Simulation summary

## CuFeO(PO4) (Pnma)
DFT-r2SCAN results
calculated smallest direct band-gap energy E_g,dir: 1.46 eV

## lutetium tungsten oxide (Lu2WO6) (Aea2)
DFT-HSE06 results
total magnetic moment per atom: 0.0 μB/atom

## RhPSe (P213)
DFT-HSE06 results
calculated bandgap energy: 1.9 eV

## Na2LiBiF6 (Pmn21)
r2SCAN+rVV10 results
mean atomic volume: 13 Å³ per atom

## Cs2Ba3SiCl4 (Immm)
HSEsol results
calculated smallest direct band-gap energy E_g,dir: 0.44 eV
mass per unit volume: 3.76 g/cc
decomposition energy (negative if stable): 29 meV per atom

## BeFeF5 (C2/c)
r2SCAN+U results
highest magnetic moment on any atom: 4.11 μ_B
magnetic polarization J: 0.00 T
energy gain of the FM state over the most stable alternative spin configuration: -44.4 meV per magnetic atom

## LaUOF5 (P-6m2)
DFT-r2SCAN results
mean atomic volume: 13 Å³ per atom

## wurtzite LiBr (P63mc)
r2SCAN+D4 results
mass per unit volume: 2.92 g/cc
observed: LiBr (Fm-3m): density 3.46 g/cm³ (theoretical density)

## potassium nickel trichloride (Pm-3m), element: Ni
PBEsol+U+V results
mean Hubbard parameter U from linear-response calculations: 6.92 eV
linear-response inter-site V averaged over the ligands: 0.45 eV
d-state share of the valence band edge calculated with PBEsol+U+V: 2 %

## Ta3Mn8Al5 (P4/mmm)
DFT-r2SCAN results
mean atomic volume: 15 Å³ per atom

## cesium actinium oxide (CsAcO2) (R-3m)
DFT-HSE06 results
calculated bandgap energy: 3.7 eV

## KCu(CO3)F (Pmc21)
r2SCAN linear response, Monte Carlo results
antiferromagnetic ordering temperature T_N from linear-response exchange parameters: 60 K

## intermetallic Zr2Al (Cmmm)
DFT-r2SCAN results
mass per unit volume: 5.67 g/cc
decomposition energy (negative if stable): 74 meV per atom
E_coh: 5.32 eV/atom
electronic DOS g(E_F): 0.86 per eV per atom
observed: Zr2Al (phase not stated): density 5.654 g/cm³ (X-ray density)

## zinc metasilicate (Cmme)
DFT-r2SCAN results
mass per unit volume: 3.37 g/cc
decomposition energy (negative if stable): 45 meV per atom
E_coh: 5.38 eV/atom
observed: ZnSiO3 (amorphous): density 3.86 g/cm³ (glass)

## sodium magnesium aluminum oxide (NaMgAlO3) (C2/m)
DFT-HSE06 results
ΔH_f: -2.6 eV/atom

## intermetallic ReIr (Pmma), spin polarisation off
DFT-r2SCAN results
mass per unit volume: 21.98 g/cc
E_coh: 7.65 eV/atom
electronic DOS g(E_F): 0.447 per eV per atom